Simulation summary

We ran r²SCAN + Landauer transport on substitutional Ru (Si site) at the (011) twin boundary of NiSi in the MnP structure (3.01 solute atoms per nm²) (remark: this method missed its lab check on pure metals' clean boundaries; the solute changed the boundary's structure; may not be converged) and found that its ΔRA relative to the clean boundary is 0.8 fΩ m², its area-normalized resistance is 2.64 fΩ m², its mean electron reflectance is 59.8 % and its G/A (Landauer) is 0.2266 ×10¹⁵ S/m².